formula & system & method & remark & ECN of Nb & average bond length of Nb [angstrom] & ECN of Zr & average bond length of Zr [angstrom] & ECN of Ba & average bond length of Ba [angstrom] \\
\hline
tetragonal (P42/nmc) ZrO2 with Ba on 3.12% of the cation sites and Nb on 6.25% of the cation sites & stress-free, one quasi-random Zr29Nb2BaO64 cell & r2SCAN+rVV10 & the tetragonal cell is distorted, and is tetragonal only on average & 4.7 & 1.941 & 6.6 & 2.152 & 7.9 & 2.524 \\